DFT results

Crystal	Space group	Case	Method	Remark	Result
amorphous InGaZnO4	-	O atom (bonded to 1 Ga and 2 Zn; to 1 Ga and 3 Zn without the defect; 3.96 Å from the defect) at an O vacancy holding one H (charge +1; as H on metal; the missing O was bonded to 1 In, 1 Ga and 2 Zn; nearest metals Ga at 1.9 Å, Zn at 2.3 Å, Zn at 2.4 Å, In at 2.5 Å and Zn at 3.2 Å)	LAK on r2SCAN geometries	such values missed their lab check; a learned potential made the glass; the sign means little, as η is near 1	quadrupole coupling C_Q of ¹⁷O 4.89 MHz
Si	-	Ni_Si, charge q = 0, n_def = 1×10²⁰ cm⁻³	r2SCAN + T-matrix and Boltzmann transport	this method missed its lab check; the change in the bonds probably reaches beyond the atoms calculated; rough, as its electronic state depends on the k-points; rough, as an atom is too loosely held to be harmonic	lattice thermal conductivity at 200 K 45.6 W/(m K); lattice thermal conductivity at 400 K 32.6 W/(m K); lattice thermal conductivity at 600 K 25.8 W/(m K)
cubic Ir	Fm3̄m	Cr substituting for Ir at the (111) coherent twin boundary	RPBE on r2SCAN geometries	not checked against measurements; this method finds another magnetic state	segregation energy (on the site nearest the fault plane, negative if bound) -0.062 eV; segregation energy (on the lowest site near the fault, negative if bound) -0.084 eV
amorphous HfO₂ surface bearing 6.7 OH groups per nm²	-	reaction Hf(NEtMe)4 → HfC12H32N4(H)* (in which the surface's O-H bond parts, with what it took from the surface in brackets; Hf(NEtMe)4 = tetrakis(ethylmethylamido)hafnium) at a full inhibitor layer of acetylacetone (enol) (bound by Hacac + OH* → C5H7O2* + H2O; 3.3 per nm²), less one molecule per cell,, 1.19 nm² supercell, gas pressure 10 Pa	transition-state theory on r2SCAN+rVV10	not checked against measurements; a product has no bond to the surface, and might desorb; crowded by its periodic images; one patch of a glass that a learned potential made; the product can fall back, so it assumes a further step that takes 1 s; with estimated vibrations	log10 of the net rate per site in s⁻¹, ignoring competing reactions (150 °C) -21.5; log10 of the net rate per site in s⁻¹, ignoring competing reactions (250 °C) -21.3; log10 of the net rate per site in s⁻¹, ignoring competing reactions (350 °C) -21.1
gaseous IrI3	-	10 Pa partial pressure, N₂ buffer gas at 100 Pa	unimolecular rate theory on r2SCAN-D4//PBE0-D3(BJ)	the same calculation in ωB97M-V missed its lab check on main-group rates; a ground state's spin is unsure; spin-orbit coupling is treated only roughly	log10 of an upper bound on the total one-step unimolecular decomposition rate in s⁻¹ (100 °C) -12.0; log10 of an upper bound on the total one-step unimolecular decomposition rate in s⁻¹ (200 °C) -7.1; log10 of an upper bound on the total one-step unimolecular decomposition rate in s⁻¹ (300 °C) -4.0; log10 of an upper bound on the total one-step unimolecular decomposition rate in s⁻¹ (400 °C) -1.9; temperature at which an upper bound on the total one-step unimolecular decomposition rate reaches 0.01 s⁻¹ 395 °C
gas-phase dissociative electron attachment e⁻ + 4-ClC6H4NH2 → C6H6N (SMILES Nc1cc[c]cc1) + Cl⁻	-	parent molecule: 4-chloroaniline	B2GP-PLYP-D3(BJ)//ωB97X-D3(BJ)	not checked against measurements	thermochemical threshold energy at 0 K 0.67 eV
ZnEt2 adsorbed on bare RuAl(110)	-	1.00 intact molecules per nm²	r2SCAN+rVV10	this method missed its lab check; at best metastable, as a reacted form is lower in r2SCAN+rVV10	adsorption energy (negative if bound) -2.10 eV
FeBr(CO)₂⁺ + Br + 2e⁻ channel in electron ionization of gaseous FeBr₂(CO)₂	-	-	PBE0-D3(BJ)//ωB97X-D3(BJ)	not checked against measurements	thermochemical threshold energy at 0 K 10.57 eV